orthorhombic AgGaSTe (space group Fmmm, orthorhombic) (at p = 1 GPa) was studied in GGA-PBEsol, where its density of states within about 0.2 eV of the Fermi level equals 0.574 states/eV per atom.

rhombohedral V2RuCoSi2 (space group R-3m, rhombohedral) ((0001) biaxial strain, ε = -1.5%) was studied in LAK, where its density of states within about 0.2 eV of the Fermi level equals 0.806 states/eV per atom.

Within GGA-PBEsol, hexagonal ZrWC2 (space group P-6m2, hexagonal) ((0001) plane strained biaxially by +2%, remaining dimensions unchanged) is found to have a density of states within about 0.2 eV of the Fermi level of 0.657 states/eV per atom, a mean Fermi velocity of 2.951 10⁵ m/s, an energy relative to the unstrained cell of 17.86 meV/atom and a mean in-plane stress, positive in tension of 11.86 GPa.

cubic Ag3Sb (space group Pm-3m, cubic) (at p = 10 GPa) was studied in revTPSS, where its density of states within about 0.2 eV of the Fermi level equals 0.270 states/eV per atom.

CrMoN2 (space group P-3m1) was studied in PW91, where its density of states within about 0.2 eV of the Fermi level equals 0.650 states/eV per atom.

orthorhombic Ti2Ta2Si3Ge (space group Pmm2, orthorhombic) was studied in GGA-PBEsol, where its density of states within about 0.2 eV of the Fermi level equals 0.500 states/eV per atom.

ZrNb2N3 (space group I4/mmm) was studied in DFT-LDA, where its density of states within about 0.2 eV of the Fermi level equals 0.386 states/eV per atom.

Within GGA-PBE, trigonal Fe3PdPtNi (space group P3m1, trigonal) is found to have a density of states within about 0.2 eV of the Fermi level of 0.567 states/eV per atom, a spin polarisation near the Fermi level of -49.55 % and a largest spin moment on one atom of 2.803 μB.